Computed values

1. CoF2MnO2 (space group Cmmm), same cell size and shape as CrMnO2F2: r2SCAN+rVV10 magnetic moment 1.1 μB per atom
2. ordered CdSe0.8Te0.2 (space group R3m): PBEsol formation energy -0.5 eV per atom